Computed values

ZrSnBr8 in P2 was studied in rVV10, where its volume equals 32.3 Å^3/atom.